{"compound": "YGaN2", "space_group": "P3m1", "system": "-0.75% biaxial strain in the (11-20) plane", "method": "PBEsol", "mean electron mass [electron masses]": 0.14}
{"compound": "HfSiC2", "space_group": "P3m1", "system": "biaxially strained by -0.8% in the (0001) plane", "method": "optB88-vdW", "mean electron mass [electron masses]": 0.38}
{"compound": "ordered Sn0.5Ge0.5O2", "space_group": "Cmmm", "method": "LDA", "mean electron mass [electron masses]": 0.18}
{"compound": "GaAl2P2As", "space_group": "I-4m2", "method": "WC", "remark": "doubtful", "mean electron mass [electron masses]": 0.33}